Calculated properties

reaction Ru(CH3)Cp(CO)2* → Ru(CH2)Cp(CO)2* + H* on Ru(0001) precovered with 10.1 O per nm², 1.59 nm² of surface per periodic cell by rev-vdW-DF2 (remark: this method missed its lab check on clean surfaces' barriers; any barrier to entering the layer is left out) -> TS energy vs. gas-phase reactant 0.27 eV